Computed values

Task: estimate the PBEsol ΔSCF on r2SCAN+rVV10 geometries result for a surface Rh atom (bonded to H and 9 Rh; level with the adsorbate-free surface's top heavy atom; one of 2 alike) beside reacted AlHMe2 (split into C2H6Al (on Rh) and H (on Rh)) on clean Rh(111) (coverage 1.01 per nm²) (remark: its lab check passed, but had no case like this; other products may be lower).
Answer: Fermi-referenced Rh 3d5/2 XPS binding energy calibrated to a single measured peak 306.79 eV and Rh 3d5/2 relative binding energy (substrate line set to zero) -0.42 eV

Q: What does HSE06 ΔSCF on r2SCAN geometries give for a substitutional antimony impurity at the silicon site in alpha-quartz silicon dioxide (P3₂21, #154) (charge -1, atom: O with 1 Si at 1.59 Å and 1 Sb at 1.98 Å, 2.0 Å from the defect) (remark: such values missed their lab check)?
A: The O 1s XPS chemical shift relative to the defect-free host is -2.36 eV.

Q: What does HSE06 (partly with r2SCAN force constants) + T-matrix and Boltzmann transport give for a substitutional selenium impurity at the oxygen site in corundum (aluminium oxide) (neutral, 1e20 defects/cm³, averaged over directions) (remark: the same calculation in r2SCAN missed its lab check)?
A: The drop in κ_lat at T = 300 K is 28 % and the defect-induced thermal resistivity at 300 K is 11 m K/kW.

Task: estimate the optB88-vdW//rev-vdW-DF2 result for an adlayer of (CH3)3CN on Si-terminated Mo3Si(110) (2.03 nm² cell) (remark: not checked against measurements).
Answer: E_f/adsorbate (mean) at 0.5 per nm², gas references CH₄, NH₃ and H₂ 1.70 eV, E_f/adsorbate (mean) at 1.0 per nm², gas references CH₄, NH₃ and H₂ 1.67 eV, E_f/adsorbate (mean) at 1.5 per nm², gas references CH₄, NH₃ and H₂ 1.66 eV, E_f/adsorbate (mean) at 2.0 per nm², gas references CH₄, NH₃ and H₂ 1.68 eV, E_f/adsorbate (mean) at 2.5 per nm², gas references CH₄, NH₃ and H₂ 1.78 eV and E_f/adsorbate (mean) at 3.0 per nm², gas references CH₄, NH₃ and H₂ 1.86 eV